Compound & Case & Theory & Remark & Initial-state O 1s binding-energy shift (relative to its element's mean in the defect-free film) [eV] & Initial-state O 1s binding-energy shift (relative to the same atom without the defect) [eV] \\
\hline
a-InGaZnO$_{4}$ at a low density of 5.53 g/cm³ & O atom (bonded to 2 In and 2 Zn; 3.18 Å from the defect) at interstitial H (charge +1; as a hydroxyl; nearest metals In at 2.6 Å, Zn at 2.7 Å, In at 2.8 Å, Ga at 3.0 Å and In at 3.1 Å) & r2SCAN & not checked against measurements; a learned potential made the glass; without the cell's charged background, about 0.2 eV higher per unit of positive charge; with the core hole its sign may differ & 0.13 & 0.23 \\